compound & space group & theory & result \\
\hline
NiPtHfO$_6$ & P4$_2$nm & r2SCAN+U & rms displacement at 298 K (O, c) 0.071 Å; rms displacement at 298 K (O, perpendicular to c) 0.084 Å \\
Ge$_4$Se$_3$S & P-1 & r2SCAN+rVV10 & rms displacement at 298 K (S, a) 0.120 Å; rms displacement at 298 K (S, b) 0.120 Å; rms displacement at 298 K (S, c) 0.116 Å \\
Ba$_3$Mn$_2$S$_7$ & I4/mmm & DFT-r2SCAN & rms displacement at 298 K (Ba, c) 0.101 Å; rms displacement at 298 K (Ba, perpendicular to c) 0.113 Å; rms displacement at 298 K (Mn, c) 0.103 Å; rms displacement at 298 K (Mn, perpendicular to c) 0.092 Å; rms displacement at 298 K (S, c) 0.120 Å; rms displacement at 298 K (S, perpendicular to c) 0.117 Å \\
Dy$_3$NiGaSe$_7$ & P6$_3$ & DFT-r2SCAN & rms displacement at 298 K (Se, c) 0.093 Å; rms displacement at 298 K (Se, perpendicular to c) 0.095 Å \\